First-principles data

bare α-Al2O3(0001), surface Al atom (bonded to 5 O; 1.1 Å below the adsorbate-free surface's top heavy atom; one of 2 alike) beside reacted NF3 (split into NO (with O from the slab, with no bond to the surface) and 3 × F (on Al)), coverage 0.73 per nm²
functional: r²SCAN ΔSCF on r²SCAN+rVV10 geometries
remark: its lab check passed, but had no case like this; other products may be lower
Al 2p3/2 binding energy shift relative to the substrate peak: 0.10 eV
initial-state term of ΔEB(Al 2p3/2) relative to the substrate line: -0.04 eV
core-hole screening contribution to the Al 2p3/2 BE shift relative to the substrate signal: 0.14 eV

pristine β-Si3N4(0001), Al atom (bonded to 3 Cl, and to N of the surface) of intact adsorbed AlCl3, surface coverage 0.67 nm⁻²
functional: r²SCAN ΔSCF on r²SCAN+rVV10 geometries
remark: not checked against measurements; the surface is metastable, as it has a lower form; at best metastable, as a reacted form is lower
ΔBE(Al 2p3/2) vs. gas-phase AlCl3 (reference Al bonded to 3 Cl): -1.31 eV
Al 2p3/2 XPS shift due to initial-state effects, relative to Al with 3 bonded Cl neighbors in AlCl3 vapor: 0.09 eV
final-state contribution to the Al 2p3/2 core-level shift relative to Al bonded to 3 Cl in gas-phase AlCl3: -1.40 eV

bare AlN(10-10) surface, surface Al atom (bonded to 3 N, and to N of the adsorbate; level with the adsorbate-free surface's top heavy atom; one of 3 alike) beside the adsorbed product of the step Hf(NMe2)4 → Hf(NMe2)3* + NMe2*, surface coverage 1.08 nm⁻²
functional: HSE06 ΔSCF on r²SCAN+rVV10 geometries
remark: its lab check passed, but had no case like this; the product may have lower forms
Al 2p3/2 binding energy shift relative to the substrate peak: 0.45 eV

bare RuAl(110) surface, surface Al atom (bonded to 6 Ru and 3 Al, and to O of the adsorbate; level with the adsorbate-free surface's top heavy atom) beside reacted N2O (split into N2 (on Ru) and O (on Al and Ru)), surface coverage 1.00 nm⁻²
functional: r²SCAN ΔSCF on r²SCAN+rVV10 geometries
remark: its lab check passed, but had no case like this; other products may be lower
Al 2p3/2 binding energy shift relative to the substrate peak: 0.44 eV
initial-state term of ΔEB(Al 2p3/2) relative to the substrate line: 0.40 eV
core-hole screening contribution to the Al 2p3/2 BE shift relative to the substrate signal: 0.04 eV

bare NiAl(110) surface, surface Al atom (bonded to 6 Ni and 3 Al, and to 2 O of the adsorbate; 0.1 Å above the adsorbate-free surface's top heavy atom) beside reacted H2O2 (split into 2 × OH (on Al and Ni)), surface coverage 1.08 nm⁻²
functional: r²SCAN ΔSCF on r²SCAN+rVV10 geometries
remark: its lab check passed, but had no case like this; other products may be lower
Al 2p3/2 binding energy shift relative to the substrate peak: 1.21 eV
initial-state term of ΔEB(Al 2p3/2) relative to the substrate line: 1.08 eV
core-hole screening contribution to the Al 2p3/2 BE shift relative to the substrate signal: 0.13 eV

hydrogen-passivated Si(100)-2×1 surface with a single H on every dimer atom, Al atom (in AlCl2; bonded to 2 Cl, and to Si of the surface) of the adsorbed product of the step Si-H* + AlCl3 → Si-AlCl2* + HCl, surface coverage 0.85 nm⁻²
functional: HSE06 ΔSCF on r²SCAN+rVV10 geometries
remark: not checked against measurements; the product may have lower forms
ΔBE(Al 2p3/2) vs. gas-phase AlCl3 (reference Al bonded to 3 Cl): -3.22 eV

Mo(110) surface with a 1/2 ML (2×1) oxygen overlayer in threefold sites, Al atom (in C4H10Al; bonded to 2 C, and to 2 O of the surface) of reacted AlEt3 (split into C4H10Al (on O) and C2H5 (on Mo)), surface coverage 0.89 nm⁻²
functional: r²SCAN ΔSCF on r²SCAN+rVV10 geometries
remark: not checked against measurements; other products may be lower
core-level Al 2p3/2 binding-energy shift (relative to Al bonded to 3 C in gaseous AlEt3, after adding the adsorbate-free surface's work function): -0.75 eV
initial-state part of the Al 2p3/2 shift (relative to Al bonded to 3 C in gaseous AlEt3, after adding the adsorbate-free surface's work function): 1.20 eV
final-state (screening) part of the Al 2p3/2 shift (relative to Al bonded to 3 C in gaseous AlEt3, after adding the adsorbate-free surface's work function): -1.95 eV

bare Ru(0001), Al atom (bonded to 2 C and Cl, and to 3 Ru of the surface) of intact adsorbed AlMe2Cl, coverage 0.99 per nm²
functional: PBEsol ΔSCF on r²SCAN+rVV10 geometries
remark: not checked against measurements; at best metastable, as a reacted form is lower
chemical shift of the aluminum 2p3/2 binding energy relative to aluminum bound to 2 C and Cl in vapour-phase dimethylaluminium chloride, after adding the work function that the surface has before adsorption: -2.39 eV

amorphous HfO2 surface with OH at an areal density of 6.7 nm⁻², Al atom (bonded to 3 Cl, and to O of the surface) of intact adsorbed AlCl3, surface coverage 0.84 nm⁻²
functional: PBEsol ΔSCF on r²SCAN+rVV10 geometries
remark: not checked against measurements; one small patch, and a learned potential made the glass; a bond of the surface opens
ΔBE(Al 2p3/2) vs. gas-phase AlCl3 (reference Al bonded to 3 Cl): -3.16 eV

α-cristobalite SiO2(101) surface with 4.9 single silanol groups per nm², Al atom (in C2H6AlO3; bonded to 2 C, and to 2 O of the surface) of the adsorbed product of the step O-AlMe2* + O3 → O-AlMe(CH2-OOOH)* (earlier: AlMe3 monomer binds at O-H and loses Me as CH4), surface coverage 0.61 nm⁻²
functional: HSE06 ΔSCF on r²SCAN+rVV10 geometries
remark: not checked against measurements; the product may have lower forms
EB(Al 2p3/2) − EB(Al 2p3/2, Al bonded to 3 C in gaseous AlMe3): 0.15 eV

clean Rh(111), Al atom (in CH3AlCl; bonded to C and Cl, and to 3 Rh of the surface) of reacted AlMe2Cl (split into CH3AlCl (on Rh) and CH3 (on Rh)), surface coverage 1.01 nm⁻²
functional: PBEsol ΔSCF on r²SCAN+rVV10 geometries
remark: not checked against measurements; other products may be lower
chemical shift of the aluminum 2p3/2 binding energy relative to aluminum bound to 2 C and Cl in vapour-phase dimethylaluminium chloride, after adding the work function that the surface has before adsorption: -2.48 eV

clean C54-TiSi2(001), Al atom (in C2H6AlCl; bonded to 2 C and Cl, and to 2 Si and 2 Ti of the surface) of reacted AlMe2Cl (inserted into a surface bond), surface coverage 0.64 nm⁻²
functional: RPBE ΔSCF on r²SCAN+rVV10 geometries
remark: not checked against measurements; the thin slab distorts; the surface is metastable, as it has a lower form; other products may be lower
chemical shift of the aluminum 2p3/2 binding energy relative to aluminum bound to 2 C and Cl in vapour-phase dimethylaluminium chloride, after adding the work function that the surface has before adsorption: -3.01 eV